distorted form of the adsorbate-free c-TaN(100) surface, surface Ta atom (bonded to 4 N, and to O of the adsorbate; 0.1 Å below the adsorbate-free surface's top heavy atom) beside adsorbed atomic O, coverage 0.65 per nm² / RPBE ΔSCF on r2SCAN+rVV10 geometries (remark: its lab check passed, but had no case like this; the thin slab distorts; the surface is metastable, as it has a lower form; a lower magnetic state wasn't used; the slab is probably too thin, so it may be 0.4 eV off; a bond of the surface opens) / core-level Ta 4f7/2 binding-energy shift (relative to the substrate's own line): 0.02 eV